RPBE ΔSCF on r2SCAN+rVV10 geometries predicts that a surface Ta atom (bonded to 5 N, and to O of the adsorbate; 0.5 Å below the adsorbate-free surface's top heavy atom) beside reacted acetic acid (split into C2H3O (on Ta) and OH (on Ta)) on clean, distorted cubic TaN(100) surface (coverage = 0.65/nm2) (remark: its lab check passed, but had no case like this; the thin slab distorts; the surface is metastable, as it has a lower form; the slab is probably too thin, so it may be 0.4 eV off; its calibration, in a metal, may not carry over; other products may be lower) has an EB(Ta 4f7/2) (EF = 0, calibrated to one experimental line) of 24.23 eV.